Computed values

[r2SCAN and r2SCAN+rVV10] Zn2MgTe3 (space group Cc, #9) (remark: signs depend on the cell's orientation): ionic contribution to the Pockels coefficient r33 = 0.06 pm/V, ionic contribution to the Pockels coefficient r11 = -0.07 pm/V, ionic contribution to the Pockels coefficient r62 = 0.07 pm/V, ionic contribution to the Pockels coefficient r21 = 0.01 pm/V, ionic contribution to the Pockels coefficient r42 = -0.06 pm/V, ionic contribution to the Pockels coefficient r23 = -0.02 pm/V